DFT results

* Sc₃Ga, slab cut parallel to the (10-10) plane, about 11 Å thick, with Mg for the outermost Sc: PBEsol work function 3.5 eV
* potassium sodium niobate (space group #123): PBEsol energy of mixing from KNbO3 and NaNbO3 in the Pm-3m structure 0.976 meV/atom
* Cs₄TlCl₅ (space group #79), (110) surface, 15.1 Å film: PBEsol ionization energy 4.9 eV
* Sn2NiF6, Ga substituting for Ni in a sheet, 1 in 4: HSE06 ionization energy 4.2 eV
* HgBi₂ (space group #164), (10-10) surface, 15.6 Å film: v2-sregTM work function 4.2 eV
* Zr₂PdCu₃In₂ (space group #115), tin incorporated on the indium sublattice, 1 in 8: HSE06 density of states within about 0.4 eV of the Fermi level 0.215 states/eV per atom
* CaPdZn₁₁ (space group #2): r²SCAN-L density of states within about 0.4 eV of the Fermi level 0.327 states/eV per atom
* Mg₅ZnGa₂ (space group #194), lithium incorporated on the zinc sublattice, 1 in 6: r2SCAN density of states within about 0.4 eV of the Fermi level 0.261 states/eV per atom